DFT (r2SCAN) predicts that YScPdCu (Amm2) has a stiffness coefficient c11 of 122 GPa, a stiffness coefficient c12 of 69.2 GPa, a stiffness coefficient c13 of 85.8 GPa, a stiffness coefficient c22 of 97.1 GPa, a stiffness coefficient c23 of 69.8 GPa and a stiffness coefficient c33 of 124 GPa.
DFT (r2SCAN) gives Ta4WMo3 (Pmmm) a stiffness coefficient c44 of 107 GPa, a stiffness coefficient c55 of 62.2 GPa and a stiffness coefficient c66 of 61.5 GPa.
DFT (r2SCAN) gives CoYB₄ (No. 55) a stiffness coefficient c11 of 512 GPa, a stiffness coefficient c12 of 83.7 GPa, a stiffness coefficient c13 of 72.3 GPa, a stiffness coefficient c22 of 512 GPa, a stiffness coefficient c23 of 80.4 GPa and a stiffness coefficient c33 of 348 GPa.
r2SCAN+rVV10 gives CaTeO3 (Pca21) a stiffness coefficient c44 of 20.9 GPa, a stiffness coefficient c55 of 12.7 GPa and a stiffness coefficient c66 of 17.2 GPa.